indium vanadate (space group No. 88) (+1.5% shear strain between [100] and [001]) was studied in B1WC, where its theoretical smallest direct gap equals 3.194 eV.

Within GGA-PBEsol, Al5N3PSb (space group No. 160) is found to have a density of states within about 0.2 eV of the Fermi level of 0.177 states/eV per atom.

AlCo3Ag (space group R3m) was studied in MACE-MPA-0 (machine-learned potential), where its elastic constant C44 equals 50.56 GPa, its Poisson's ratio (Hill average) equals 0.312, its longitudinal speed of sound in a polycrystal equals 5.316 km/s, its transverse speed of sound in a polycrystal equals 2.778 km/s and its elastic Debye temperature equals 393.8 K.

Within r²SCAN, Sc2Mn4SiGeC2 (space group No. 38) is found to have a density of states within about 0.2 eV of the Fermi level of 0.409 states/eV per atom, a spin polarisation near the Fermi level of -14.24 % and a largest spin moment on one atom of 1.856 μB.